According to r2SCAN+U, CaMn5O7 in No. 11 has a slope of Eg versus pressure of -35.9 meV/GPa, a theoretical ∂Eg/∂(ln V) of 4.52 eV, a theoretical direct band gap deformation potential ∂Eg,dir/∂ln V of 4.52 eV, a d ln μ/d ln V of the magnetic moment μ of 0.11 and a B of 126 GPa.
At the r²SCAN level, brannerite-type magnesium metavanadate in No. 12 shows a slope of Eg versus pressure of -66.5 meV/GPa.
At the r2SCAN+U level, Ti2O2F3 in No. 9 shows a slope of Eg versus pressure of -17.1 meV/GPa, a theoretical ∂Eg/∂(ln V) of 1.78 eV, a theoretical direct band gap deformation potential ∂Eg,dir/∂ln V of 1.92 eV and a d ln μ/d ln V of the magnetic moment μ of 0.07.
At the r2SCAN+U+rVV10 level, FeO3 in No. 12 shows a slope of Eg versus pressure of -97.8 meV/GPa, a theoretical ∂Eg/∂(ln V) of 1.27 eV, a theoretical direct band gap deformation potential ∂Eg,dir/∂ln V of 0.51 eV, a d ln μ/d ln V of the magnetic moment μ of 0.08 and a B of 13.0 GPa.
At the r²SCAN level, PtAuSbO6 in No. 15 shows a slope of Eg versus pressure of 9.7 meV/GPa, a theoretical ∂Eg/∂(ln V) of -0.91 eV, a theoretical direct band gap deformation potential ∂Eg,dir/∂ln V of -0.92 eV and a B of 94.6 GPa.